(11-22) C14 YRu2 surface; r2SCAN+rVV10; work function φ 3.72 eV
(3-2-12) rhombohedral Ti6GaC surface [R-3, no. 148]; DFT (r2SCAN); work function φ 3.72 eV
(11-1) monoclinic Mo5C2 surface [C2/c, no. 15]; DFT (r2SCAN); work function φ 4.20 eV
(103) tetragonal CaAl4 surface [I4/mmm, no. 139]; DFT (r2SCAN); work function φ 4.20 eV
(201) tetragonal Ta11Al4 surface [P42/mnm, no. 136]; DFT (r2SCAN); work function φ 3.95 eV
(013) orthorhombic SrAcRh surface [Pmmn, no. 59]; DFT (r2SCAN); work function φ 2.29 eV
(10-14) trigonal Fe2Co3Ge surface [P-3m1, no. 164]; RPBE; work function φ 4.58 eV
La3Au9In2 [Immm], (011) surface; DFT (r2SCAN); work function φ 4.03 eV